Task: estimate the r²SCAN+rVV10 result for a Pca21 ZrO2(001) capacitor with LaO-terminated LaNiO3(001) electrodes under short-circuit boundary conditions (8 cation planes thick, cubic perovskite LaNiO3 strained to fit the film, abrupt single-domain model, polarization counted from cubic fluorite, planes counted from the interface that the polarization points away from) (remark: not checked against measurements; the electrode is strained by up to 5.7%; an electrode reconstructed).
Answer: cation ⟨q_Bader⟩ in cation layer 7 2.68 e and cation ⟨q_Bader⟩ in cation layer 8 2.66 e

Task: estimate the r²SCAN on r²SCAN+rVV10 geometries result for the reaction B-O + H2O → B-OH + H-O of one molecule with one B-O bond in boron-doped amorphous silica (4 B per 15 Si, Si30B8O72 supercell) (at one 1.37 Å bond picked for a low product, with the attacked B bonded to 3 O, and the leaving O to 2 B at an angle of 130° to the bond) (remark: barely checked against measurements; the glass is a bond-switching model; probably about 0.2 eV too low, to judge by coupled cluster on molecules).
Answer: transition-state energy relative to the gas-phase molecule and pristine glass 0.60 eV and ΔE‡ relative to the molecule's lowest minimum beside the bond 0.93 eV

Task: estimate the PBEsol ΔSCF on r²SCAN+rVV10 geometries result for a C atom (bonded to 3 H and C; one of 2 alike) of intact adsorbed acetylacetone (enol) on p(2×2) asymmetric-dimer reconstruction of clean Si(100) (coverage 0.85 per nm²) (remark: at best metastable, as a reacted form is lower).
Answer: binding energy Eb of the carbon 1s level with respect to the vacuum level of the surface without adsorbates (calibrated to one measured line) 289.67 eV

Task: estimate the DFT-PBEsol result for wurtzite AlN with P on 8.33% of the anion sites (stress-free, Al48P4N44 cell, single domain) (remark: not checked against measurements).
Answer: piezoelectric coefficient e33 1.60 C m⁻², piezoelectric coefficient e31 -0.53 C m⁻², piezoelectric coefficient e15 -0.31 C m⁻² and effective thin-film piezoelectric coefficient e31,f -1.00 C m⁻²